DFT results

Within r2SCAN, CoMnGe2 (P6/mmm) is found to have a density of states within about 0.4 eV of the Fermi energy of 0.469 states/eV per atom, a spin polarisation near the Fermi level of -9.93 % and a maximum site-projected spin moment of 2.159 μ_B.
the Al9Nb2Ti(100) surface (C2/m) (13.6 Å slab) was studied in LDA, where its workfunction equals 4.49 eV.